formula, system, method, remark, log10 of the prefactor of the reaction from the adsorbed state in s⁻¹ at 400 °C, "log10 of the first-order rate constant for reaction of the adsorbed species, in s⁻¹, at 400 °C"
amorphous Al2O3 with 7.2 OH per nm², "reaction WOCl4 → WOCl3* + Cl* at a full inhibitor layer of aniline (bound by aniline + OH* → C6H6N* + H2O; 4.5 per nm²), less one molecule per cell,, 1.11 nm² cell, gas at 10 Pa", transition-state theory on r2SCAN+rVV10, "not checked against measurements; from a constrained structure, not a true saddle; one patch of a glass that a learned potential made; the slab has a lower form; with estimated vibrations", 12.1, -4.2